Simulation summary

Calculations on CrB-type YGe (+1.2% shear strain between [010] and [100]) with PBEsol yield a density of electronic states g(E) within roughly 0.2 eV on either side of the Fermi level of 0.492 states/eV per atom, a Fermi velocity averaged over the Fermi surface of 4.628 10⁵ m/s, an E_strained − E_unstrained of 0.538 meV/atom and a shear stress of 0.649 GPa.
Calculations on Sn₂SiS₃Se₃ in P3m1, no. 156 with r2SCAN+D3(BJ)-ATM yield a hole eff. mass (directional harmonic avg.) of 0.565 m0.
Calculations on YZrIr₂Al in I4̄m2, no. 119 (+2.4% uniaxial strain along [001], other dimensions held) with PBEsol yield a lowest ω_opt(Γ) (< 0 if imaginary) of 82.29 cm^-1.
With r2SCAN, we obtain for Mg₃Zn₂O₅ in R3̄m, no. 166 a lattice thermal conductivity (κxx + κyy + κzz)/3 at room temperature of 10.87 W/(m·K), a κ_lat ⊥ c at room temperature of 12.75 W/(m·K), a lattice thermal conductivity in the c direction at room temperature of 7.102 W/(m·K) and an average κL at room temperature (isotopically pure) of 11.20 W/(m·K).
With PBEsol, we obtain for KB₃S₅ in P1, no. 1 (+2.4% uniaxial strain along [010], other dimensions held) a lowest ω_opt(Γ) (< 0 if imaginary) of 63.01 cm^-1.
Calculations on RbSnSb in P3m1, no. 156 with PBEsol yield an elastic stiffness constant C33 of 29.36 GPa, an elastic stiffness constant C44 of 13.66 GPa, an isotropic Poisson ratio (VRH) of 0.271, a longitudinal sound velocity vl (polycrystalline) of 2.877 km s⁻¹, a transverse elastic wave velocity in the polycrystal of 1.612 km s⁻¹ and a Debye temperature (elastic) of 159.4 K.
Calculations on PbTe in P6₃/mmc, no. 194 (+1.2% biaxial strain in the (11-20) plane) with r2SCAN yield an ε⊥ (normal to the (112̄0) plane) of -1.227 %.
With PBEsol, we obtain for Hf₂ZrTiO₈ in Cmm2, no. 35 (+1.2% biaxial strain in the (001) plane) a V/N of 12 Å3/atom.